DFT results

| crystal | space group | method | remark | ΔH_mix relative to TiAg₃ (P63/mmc) and TiAl₃ (P63/mmc) [meV per atom] |
|---|---|---|---|---|
| monoclinic Ti₂Al₃Ag₃ | Pm, monoclinic | PBEsol+SOC | doubtful: it includes the strain energy of another functional's geometry | -89.16 |